Relaxed structures from a DFT study of Ga on Al's site next to interstitial N in AlN (P63mc)

They can include metastable forms, forms that only their symmetry keeps from distorting, and reference structures, such as a clean host or a free molecule. Many lattices were held, and may come from another functional. Learned potentials proposed many of the starting structures, and made any amorphous part.

A supercell with the defect (79 Al, 1 Ga and 81 N atoms, charge +1, net moment 2 μB), relaxed in HSE06:
161
Lattice="-12.4285 0 0 6.2142 -5.3817 9.9579 -1.5536 13.4542 0" pbc="T T T"
Al -9.321 1.802 0.009
Al -6.199 1.812 0.001
Al -3.113 1.802 0
Al -4.659 4.489 0.005
Al -1.567 4.499 -0.001
Al -6.206 7.167 0.003
Al -3.112 7.177 0.004
Al -7.748 9.854 0
Al -1.554 9.862 0.004
Al -6.167 12.559 0.004
Ga -12.695 12.717 0.046
Al -10.817 9.589 0.135
Al -9.064 12.644 0.137
N -10.866 -0.9 1.93
N -4.648 -0.897 1.905
N -1.543 -0.897 1.898
N -9.319 1.786 1.905
N -6.211 1.791 1.899
N -3.105 1.79 1.9
N 0.002 1.793 1.898
N -10.876 4.479 1.898
N -7.768 4.47 1.893
N -4.66 4.486 1.912
N -1.554 4.482 1.897
N -9.321 7.165 1.895
N -6.215 7.173 1.912
N -3.109 7.175 1.911
N -0.003 7.171 1.897
N -7.773 9.872 1.899
N -4.653 9.874 1.89
N -1.543 9.869 1.901
N -7.72 -0.876 1.978
N -10.868 9.813 1.976
Al -10.871 0.914 2.517
Al -7.761 0.923 2.532
Al -4.656 0.898 2.496
Al -1.551 0.898 2.493
Al -9.324 3.587 2.491
Al -6.215 3.584 2.484
Al -3.101 3.583 2.483
Al -0.001 3.59 2.494
Al -10.878 6.272 2.488
Al -7.775 6.261 2.472
Al -4.66 6.279 2.496
Al -1.552 6.271 2.484
Al -9.292 8.943 2.53
Al -0.018 8.949 2.528
Al -6.208 8.982 2.467
Al -3.106 8.976 2.48
Al -10.849 11.645 2.492
Al -1.56 11.649 2.516
Al -7.731 11.652 2.535
Al -4.65 11.662 2.497
N -9.32 -1.794 4.388
N -6.207 -1.787 4.414
N -3.102 -1.788 4.393
N 0.003 -1.794 4.403
N -7.77 0.91 4.416
N -4.662 0.9 4.396
N -1.55 0.895 4.391
N 1.554 0.898 4.402
N -9.327 3.586 4.39
N -6.222 3.581 4.38
N -3.099 3.58 4.381
N -0.002 3.586 4.392
N -7.798 6.266 4.358
N -4.671 6.285 4.428
N -1.549 6.273 4.38
N 1.543 6.276 4.385
N -9.316 8.966 4.409
N -6.22 9.003 4.357
N -3.105 8.983 4.377
N -0.011 8.966 4.413
Al -4.661 4.45 4.937
Al -6.275 7.211 4.886
Al -3.08 7.195 4.936
Al -7.77 -0.891 4.984
Al -4.653 -0.891 4.991
Al -1.551 -0.895 4.987
Al 1.558 -0.897 4.989
Al -9.326 1.8 4.995
Al -6.212 1.795 4.993
Al -3.103 1.788 4.978
Al -0.002 1.794 4.987
Al -7.773 4.48 4.969
Al -1.553 4.482 4.979
Al 1.55 4.483 4.979
Al -9.338 7.17 4.975
Al -0.002 7.17 4.984
Al -7.771 9.877 4.986
Al -4.661 9.872 4.97
Al -1.558 9.869 4.995
Al 1.55 9.866 4.983
N -4.66 4.476 6.842
N -6.311 7.233 6.755
N -3.103 7.181 6.841
N -6.237 -3.565 6.875
N -3.109 -3.592 6.874
N -0.011 -3.591 6.893
N 3.096 -3.581 6.881
N -7.777 -0.887 6.881
N -4.658 -0.895 6.887
N -1.554 -0.901 6.883
N 1.552 -0.895 6.884
N -6.211 1.801 6.893
N -3.105 1.79 6.878
N -0.001 1.793 6.884
N 3.102 1.799 6.888
N -7.764 4.486 6.874
N -1.556 4.485 6.884
N 1.552 4.483 6.88
N -9.351 7.183 6.866
N -0.011 7.176 6.878
Al -4.731 6.319 7.071
Al -7.802 6.288 7.423
Al -6.24 8.997 7.428
Al -6.224 -1.776 7.464
Al -3.107 -1.795 7.469
Al 0.001 -1.793 7.469
Al 3.103 -1.789 7.472
Al -7.773 0.904 7.468
Al -4.657 0.898 7.47
Al -1.549 0.892 7.467
Al 1.552 0.898 7.474
Al -6.209 3.597 7.466
Al -3.104 3.582 7.459
Al 0.001 3.584 7.47
Al 3.107 3.59 7.47
Al -1.556 6.278 7.461
Al 1.54 6.277 7.46
Al -3.116 8.962 7.468
Al -0.004 8.969 7.467
Al 3.094 8.976 7.459
N -5.061 6.515 8.934
N -4.7 -4.368 9.332
N -7.874 6.256 9.328
N -1.549 -4.499 9.382
N 1.554 -4.486 9.372
N 4.652 -4.478 9.367
N -6.231 -1.757 9.364
N -3.102 -1.797 9.369
N 0.008 -1.795 9.37
N 3.103 -1.789 9.374
N -4.657 0.894 9.373
N -1.53 0.871 9.369
N 1.557 0.895 9.376
N 4.65 0.905 9.37
N -3.059 3.514 9.364
N -6.195 3.588 9.379
N 0.012 3.578 9.373
N 3.116 3.584 9.371
N -1.479 6.273 9.365
N 1.55 6.269 9.358
N -4.209 6.011 9.722
Al -6.257 -3.525 9.956
Al -4.661 -0.901 9.956
Al -1.546 -0.913 9.954
Al -3.076 1.734 9.955
Al -6.226 1.769 9.956
Al 1.562 4.481 9.95
Al 3.053 7.182 9.956
